Simulation summary

r²SCAN+rVV10 run on amorphous SiO2 with 1.4 free OH per nm², etch step (*O)3Si(OH) + HF(g) + HF(g) → (*O)2SiF(OH) + *OH + HF(g) (HF breaking the Si-O back bond, with a second HF as the proton's relay), at the Si that starts bonded to O at 1.62, O at 1.64, O at 1.64 and O at 1.66 Å, whose 1.66 Å bond breaks, 1.45 nm² cell (remark: this method missed its lab check on barriers; a higher saddle may lie on the way; one patch of a glass that a learned potential made; one site of one small amorphous model; other bonds change too; the surface is metastable, as it has a lower form) finished: reaction barrier measured from the adsorbed initial state = 1.41 eV, energy of the transition state with respect to the infinitely separated reactants = 0.03 eV, backward barrier from the surface-bound products = 2.90 eV
RPBE//r²SCAN+rVV10 run on mono-F-terminated Si(100)-(2×1) (one F bonded to each dimer atom), etch step F2(g) → F (on a further Si and a further Si) + F (on its neighbour Si), with the surface's Si-Si parted (the first reaction of F2 near the Ge-Si dimer bond of (*Si)2(*SiF)GeF; Ge in place of the reacting Si atom), 1.18 nm² supercell (remark: r2SCAN+rVV10 missed its lab check on barriers; another bond may react more easily) finished: reaction barrier with respect to the adsorbed reactant = 0.10 eV, ETS − E_separated reactants = 0.35 eV, reverse activation barrier, Ea,rev = 5.22 eV, largest cumulative energy rise between any state and a later one on the reaction pathway = 0.35 eV